Calculated properties

compound & case & functional & remark & result \\
\hline
an O vacancy with added NH near the interface of amorphous HfO2 on amorphous InGa3Zn2O8 & 0.2 Å into the amorphous HfO2 from interface 1 & DFT-HSE06 & one site in one model; not checked against measurements & binding energy of NH at the defect relative to a free NH radical (positive if bound), same charge 0 before and after 4.67 eV \\
an O vacancy with added NH near the interface of amorphous HfO2 on amorphous In3GaZn2O8 & 0.5 Å into the amorphous In3GaZn2O8 from interface 1 & DFT-r2SCAN & one site in one model; a lower structure may be missing; not checked against measurements & binding energy with respect to the gas-phase NH radical (positive when bound) for a Fermi level in the middle of the amorphous In$_3$GaZn$_2$O$_8$ band gap 4.09 eV \\
O vacancy with added NH near the a-Al$_2$O$_3$/a-InGaZnO$_4$ interface & in the amorphous Al$_2$O$_3$, 2.0 Å away from interface 1 & DFT-HSE06 & one site in one model; not checked against measurements & binding energy of NH at the defect relative to a free NH radical (positive if bound), same charge +1 before and after 3.84 eV; binding energy of NH at the defect relative to a free NH radical (positive if bound), same charge 0 before and after 5.24 eV \\
O vacancy with added NH near the a-HfO$_2$/a-In$_2$O$_3$ interface & in the amorphous HfO$_2$, 1.0 Å away from interface 1 & DFT-HSE06 & one site in one model; the passivant doesn't stay bonded at the defect; not checked against measurements & binding energy of NH at the defect relative to a free NH radical (positive if bound), same charge +1 before and after 4.01 eV \\
oxygen vacancy complexed with NH in the vicinity of the SiO$_2$/InGaZnO$_4$ interface (both amorphous, model 2) & in the amorphous InGaZnO$_4$, 1.3 Å away from interface 2 & HISS & one site in one model; a lower structure may be missing; includes a wider rearrangement of the stack; an unsure charge correction; not checked against measurements & binding energy with respect to the gas-phase NH radical (positive when bound) for a Fermi level in the middle of the amorphous InGaZnO$_4$ band gap 1.81 eV \\
an O vacancy with added NH near the interface of amorphous Al2O3 on amorphous InGaZn4O7 & 0.1 Å into the amorphous Al2O3 from interface 1 & HISS & one site in one model; the passivant doesn't stay bonded at the defect; not checked against measurements & binding energy of NH at the defect relative to a free NH radical (positive if bound), same charge +1 before and after 4.20 eV; binding energy of NH at the defect relative to a free NH radical (positive if bound), same charge 0 before and after 5.47 eV; NH binding energy E$_b$ (vs. free radical, E$_F$ at the a-InGaZn$_4$O$_7$ CBM, positive = bound) 5.47 eV \\
O vacancy with added NH near the interface of HfO2/SiO2 on Si0.75Ge0.25(001) strained to Si & at a depth of 0.1 Å in a-SiO$_2$ from interface 1, its boundary with the upper Si$_{0.75}$Ge$_{0.25}$(001) surface & HISS & one site in one model; not checked against measurements & binding energy of NH at the defect relative to a free NH radical (positive if bound), same charge 0 before and after 5.42 eV; binding energy (positive if bound) relative to a free NH radical (Fermi level at the VBM of Si0.75Ge0.25) 5.42 eV; binding energy (positive if bound) relative to a free NH radical (Fermi level at mid-gap of Si0.75Ge0.25) 5.42 eV; binding energy (positive if bound) relative to a free NH radical (Fermi level at the CBM of Si0.75Ge0.25) 5.42 eV \\
O vacancy with added NH near the a-HfO$_2$/a-InGaZn$_4$O$_7$ interface & in the amorphous InGaZn$_4$O$_7$, 0.6 Å away from interface 1 & DFT-HSE06 & one site in one model; a nearby site is lower; a lower state of another sort isn't counted; includes a wider rearrangement of the stack; a lower structure may be missing; the passivant doesn't stay bonded at the defect; not checked against measurements & binding energy of NH at the defect relative to a free NH radical (positive if bound), same charge +2 before and after 1.70 eV; energy released on binding a free NH radical with the Fermi level at the top of the amorphous InGaZn$_4$O$_7$ valence band 5.18 eV; binding energy with respect to the gas-phase NH radical (positive when bound) for a Fermi level in the middle of the amorphous InGaZn$_4$O$_7$ band gap 2.71 eV \\
a regular Si-Si bond with added NH near the interface of SiO2 on Si(001) (model 2) & 1.9 Å into the Si from interface 1 & HISS & one site in one model; a lower structure may be missing; not checked against measurements & binding energy of NH at the defect relative to a free NH radical (positive if bound), same charge 0 before and after 5.39 eV; binding energy (positive if bound) relative to a free NH radical (Fermi level at the VBM of Si) 5.39 eV; binding energy (positive if bound) relative to a free NH radical (Fermi level at mid-gap of Si) 5.39 eV; binding energy (positive if bound) relative to a free NH radical (Fermi level at the CBM of Si) 5.39 eV \\